Cu2CdZnO4 [I-42m] by r²SCAN -> frequency of the lowest Γ-point optical mode (negative values denote imaginary frequencies) 108.7 1/cm